Calculated properties

Ge (germanium) (space group #227), interstitial O at the perfect screw dislocation, Burgers vector 1/2⟨110⟩, line along ⟨110⟩, core structure: glide set, reconstructed with a double period, one defect per 16.1 Å of line / r²SCAN (remark: this method missed its lab check in Si; the clean dislocation would itself be charged) / dislocation binding energy of the defect with charge 0, positive if attractive 1.28 eV
SiC (silicon carbide) (space group #186), Li_i at the Si-terminated core of the 30° Shockley partial of a basal-plane dislocation, 4H polytype, Burgers vector 1/3⟨1-100⟩, line along ⟨11-20⟩, glide plane (0001), core structure: glide set, with its core atoms paired along the line, one defect per 12.3 Å of line / dielectric-dependent r²SCAN hybrid on r²SCAN geometries (remark: the same calculation in r2SCAN missed its lab check in Si) / dislocation binding energy of the defect with charge +1, positive if attractive 0.85 eV
InP (indium phosphide) (space group #216), substitutional Ge on the In site at the P-core 90° Shockley partial, Burgers vector 1/6⟨112⟩, line along ⟨110⟩, glide plane (111), core structure: glide set, with the double-period reconstruction, one defect per 16.7 Å of line / r²SCAN (remark: this method missed its lab check in Si; includes the potential of a charged line, which depends on the cell) / dislocation binding energy of the defect with charge +1, positive if attractive 0.18 eV
Si (silicon) (space group #227), interstitial S in the core of the full 60° dislocation, Burgers vector 1/2⟨110⟩, line along ⟨110⟩, glide plane (111), core structure: glide set, with a 5/7 ring and its core atoms paired along the line, one defect per 15.4 Å of line / HSE06 on r²SCAN geometries (remark: the same calculation in r2SCAN missed its lab check) / dislocation binding energy of the defect with charge 0, positive if attractive 2.67 eV
GaP (gallium phosphide) (space group #216), interstitial Zn at the core of the 30° Shockley partial dislocation with P core atoms, Burgers vector 1/6⟨112⟩, line along ⟨110⟩, glide plane (111), core structure: glide set, with its core atoms paired along the line, one defect per 15.4 Å of line / dielectric-dependent r²SCAN hybrid on r²SCAN geometries (remark: the same calculation in r2SCAN missed its lab check in Si) / binding energy to the dislocation (positive = attractive) for a mid-gap Fermi level, charge state 0 at the core and +2 in the bulk 2.75 eV
GaAs (space group F-43m), interstitial F at the Ga core of the 30° Shockley partial, Burgers vector 1/6⟨112⟩, line along ⟨110⟩, glide plane (111), core structure: glide set, with its core atoms paired along the line, one defect per 16.0 Å of line / HSE06 on r²SCAN geometries (remark: the same calculation in r2SCAN missed its lab check in Si; includes the potential of a charged line, which depends on the cell) / binding energy to the dislocation (positive = attractive) for a mid-gap Fermi level, charge state +1 at the core and -1 in the bulk 1.75 eV
GaSb (gallium antimonide) (space group #216), Ga-site B in the core of the 90° Ga-core Shockley partial, Burgers vector 1/6⟨112⟩, line along ⟨110⟩, glide plane (111), core structure: glide set, with the double-period reconstruction, one defect per 17.3 Å of line / dielectric-dependent r²SCAN hybrid on r²SCAN geometries (remark: the same calculation in r2SCAN missed its lab check in Si; an electronic state is unsure) / dislocation binding energy of the defect with charge 0, positive if attractive 0.45 eV
C (carbon) (space group #227), hydrogen interstitial at the extrinsic Frank partial, Burgers vector 1/3⟨111⟩, line along ⟨110⟩, fault plane (111), core structure: 5/7 ring, with every atom fourfold, one defect per 10.1 Å of line / r²SCAN (remark: this method missed its lab check in Si) / dislocation binding energy of the defect with charge 0, positive if attractive 3.93 eV / dislocation binding energy of the defect with charge +1, positive if attractive 3.16 eV / dislocation binding energy of the defect with charge -1, positive if attractive 4.81 eV
GaN (gallium nitride) (space group #186), interstitial Ni atom at an edge-type threading dislocation (a-type), Burgers vector 1/3⟨11-20⟩, line along [0001], glide plane (1-100), core structure: 5/7 ring, one defect per 10.4 Å of line / HSE06 on r²SCAN geometries (remark: the same calculation in r2SCAN missed its lab check in Si) / defect–dislocation interaction energy, attraction counted as positive, Fermi energy 1.6 eV above the valence band edge 3.82 eV / defect–dislocation interaction energy, attraction counted as positive, Fermi energy 2.8 eV above the valence band edge 4.89 eV
Ag (silver) (space group #225), gold replacing silver at the pure edge (1/2)⟨110⟩ dislocation, Burgers vector b = 1/2⟨110⟩, ξ = ⟨112⟩, glide on (111), linear defect density of 1 per 9.9 Å / GGA-PBEsol (remark: the same calculation in r2SCAN missed its lab check; only the best place tried, as it's hardly bound or is repelled) / defect–dislocation binding energy, positive for attraction 0.01 eV
Ta (tantalum) (space group #229), substitutional Cu on the Ta site at the 1/2⟨111⟩ 71° mixed dislocation, Burgers vector b = 1/2⟨111⟩, ξ = ⟨111⟩, glide on (110), linear defect density of 1 per 8.5 Å / GGA-PBEsol (remark: the same calculation in r2SCAN missed its lab check) / defect–dislocation binding energy, positive for attraction 0.82 eV
AlN (aluminum nitride) (space group #186), Al-site Na at an a-type TED, Burgers vector 1/3⟨11-20⟩, line along [0001], glide plane (1-100), core structure: 4 ring, one defect per 10.0 Å of line / HSE06 on r²SCAN geometries (remark: the same calculation in r2SCAN missed its lab check in Si; the clean core has a lower form, which was corrected for) / dislocation binding energy of the defect with charge -2, positive if attractive 2.96 eV / dislocation binding energy of the defect with charge 0, positive if attractive 3.63 eV / dislocation binding energy of the defect with charge -1, positive if attractive 3.24 eV